{"formula": "Li2MgI4", "sg": "No. 65", "xc": "DFT-PBEsol", "bulk modulus [GPa]": 18}